{"compound": "Al(acac)Cl2 adsorbed on Al/Cu-terminated θ-CuAl2(101)", "system": "acac: acetylacetonate", "method": "rev-vdW-DF2", "remark": "this method missed its lab check on binding energies; some starts fell apart, so it may be short-lived", "ΔG_ads (harmonic approximation, 200 °C, 10 Pa) [eV]": 0.40, "ΔG_ads (harmonic approximation, 300 °C, 10 Pa) [eV]": 0.71, "ΔG_ads (harmonic approximation, 400 °C, 10 Pa) [eV]": 1.02}
{"compound": "CH₃NC(CH₃)NCH₂(ads) on RuAl(110) with Al/Ru termination", "method": "rev-vdW-DF2", "remark": "this method missed its lab check on binding energies", "ΔG_ads (harmonic approximation, 200 °C, 10 Pa) [eV]": -1.68, "ΔG_ads (harmonic approximation, 300 °C, 10 Pa) [eV]": -1.38, "ΔG_ads (harmonic approximation, 400 °C, 10 Pa) [eV]": -1.08}
{"compound": "SiH₃N(CH₃)₂(ads) on CoSi₂(110) with Co/Si termination", "method": "optB88-vdW//rev-vdW-DF2", "remark": "the same calculation in rev-vdW-DF2 missed its lab check on binding energies; an adsorbed state has a lower form, perhaps behind a barrier", "ΔG_ads (harmonic approximation, 200 °C, 10 Pa) [eV]": 0.43, "ΔG_ads (harmonic approximation, 300 °C, 10 Pa) [eV]": 0.70, "ΔG_ads (harmonic approximation, 400 °C, 10 Pa) [eV]": 0.98}
{"compound": "Al(acac)(CH₃)₂ on the Mo(111) surface", "system": "acac: acetylacetonate", "method": "RPBE//rev-vdW-DF2", "remark": "the same calculation in rev-vdW-DF2 missed its lab check on binding energies", "ΔG_ads (harmonic approximation, 200 °C, 10 Pa) [eV]": 0.37, "ΔG_ads (harmonic approximation, 300 °C, 10 Pa) [eV]": 0.71, "ΔG_ads (harmonic approximation, 400 °C, 10 Pa) [eV]": 1.04}
{"compound": "CF₂C(OH)CHC(CF₃)OH adsorbed on the Al/Cu-terminated (001) surface of η2-CuAl, indexed with b < c < a", "method": "rev-vdW-DF2", "remark": "this method missed its lab check on binding energies", "ΔG_ads (harmonic approximation, 200 °C, 10 Pa) [eV]": -0.84, "ΔG_ads (harmonic approximation, 300 °C, 10 Pa) [eV]": -0.51, "ΔG_ads (harmonic approximation, 400 °C, 10 Pa) [eV]": -0.19}
{"compound": "Al(CH3)2F adsorbed on Pt(111)", "method": "rev-vdW-DF2", "remark": "this method missed its lab check on binding energies; a bond is so stretched that an adsorbate may be little more than its pieces", "ΔG_ads (harmonic approximation, 200 °C, 10 Pa) [eV]": -0.92, "ΔG_ads (harmonic approximation, 300 °C, 10 Pa) [eV]": -0.64, "ΔG_ads (harmonic approximation, 400 °C, 10 Pa) [eV]": -0.36}
{"compound": "CH3NCH2 adsorbed on Al-terminated D023-ZrAl3(110)", "method": "optB88-vdW//rev-vdW-DF2", "remark": "the same calculation in rev-vdW-DF2 missed its lab check on binding energies", "ΔG_ads (harmonic approximation, 200 °C, 10 Pa) [eV]": -0.27, "ΔG_ads (harmonic approximation, 300 °C, 10 Pa) [eV]": 0.01, "ΔG_ads (harmonic approximation, 400 °C, 10 Pa) [eV]": 0.29}
{"compound": "CF₃C(O)CCOH/Rh(100)", "method": "optB88-vdW//rev-vdW-DF2", "remark": "the same calculation in rev-vdW-DF2 missed its lab check on binding energies", "ΔG_ads (harmonic approximation, 200 °C, 10 Pa) [eV]": -2.87, "ΔG_ads (harmonic approximation, 300 °C, 10 Pa) [eV]": -2.55, "ΔG_ads (harmonic approximation, 400 °C, 10 Pa) [eV]": -2.23}
{"compound": "CH₂CHCHCH₂(ads) on HfN(100) with Hf/N termination", "method": "optB88-vdW//rev-vdW-DF2", "remark": "the same calculation in rev-vdW-DF2 missed its lab check on binding energies", "ΔG_ads (harmonic approximation, 200 °C, 10 Pa) [eV]": -1.25, "ΔG_ads (harmonic approximation, 300 °C, 10 Pa) [eV]": -0.97, "ΔG_ads (harmonic approximation, 400 °C, 10 Pa) [eV]": -0.70}
{"compound": "CO₂ on Si-terminated HfSi(210) (b < c < a setting)", "method": "r²SCAN+rVV10//rev-vdW-DF2", "remark": "the same calculation in rev-vdW-DF2 missed its lab check on binding energies", "ΔG_ads (harmonic approximation, 200 °C, 10 Pa) [eV]": -0.33, "ΔG_ads (harmonic approximation, 300 °C, 10 Pa) [eV]": -0.08, "ΔG_ads (harmonic approximation, 400 °C, 10 Pa) [eV]": 0.16}
{"compound": "Al(CH3)2Cl adsorbed on Al-terminated NiAl(100)", "method": "RPBE//rev-vdW-DF2", "remark": "the same calculation in rev-vdW-DF2 missed its lab check on binding energies", "ΔG_ads (harmonic approximation, 200 °C, 10 Pa) [eV]": 0.29, "ΔG_ads (harmonic approximation, 300 °C, 10 Pa) [eV]": 0.56, "ΔG_ads (harmonic approximation, 400 °C, 10 Pa) [eV]": 0.83}
{"compound": "adsorbed SiH₂I₂ on Sc–Si-terminated ScSi(010) (lattice constants ordered c < a < b)", "method": "r²SCAN+rVV10//rev-vdW-DF2", "remark": "the same calculation in rev-vdW-DF2 missed its lab check on binding energies; an adsorbate has partly split; some starts fell apart, so it may be short-lived", "ΔG_ads (harmonic approximation, 200 °C, 10 Pa) [eV]": -2.06, "ΔG_ads (harmonic approximation, 300 °C, 10 Pa) [eV]": -1.80, "ΔG_ads (harmonic approximation, 400 °C, 10 Pa) [eV]": -1.55}